First-principles data

Na3GdI2Br4 (P2_1/c) / r2SCAN+U, at the ground state's structure / estimated EC − E_5d(Ce³⁺): 0.72 eV
Y3GaO6 (Cmc2_1) / r2SCAN+U, at the ground state's structure / estimated EC − E_5d(Ce³⁺): 0.08 eV
Lu2O2(O2) (C2/m) / r2SCAN+U, at the ground state's structure / estimated EC − E_5d(Ce³⁺): 0.45 eV
SrCdGeS4 (Ama2) / r2SCAN+U, at the ground state's structure / estimated EC − E_5d(Ce³⁺): 0.37 eV
YBO3 (Cmcm) / PBEsol, at the ground state's structure / estimated EC − E_5d(Ce³⁺): 0.89 eV
RbGdCdSe3 (Cmcm) / r2SCAN+U, at the ground state's structure / estimated EC − E_5d(Ce³⁺): 0.08 eV
BaBeSiO4 (Cm) / r2SCAN+U, at the ground state's structure / estimated EC − E_5d(Ce³⁺): 1.39 eV
Ba5(PO4)3Cl (P63/m) / r2SCAN+U, at the ground state's structure / estimated EC − E_5d(Ce³⁺): 1.92 eV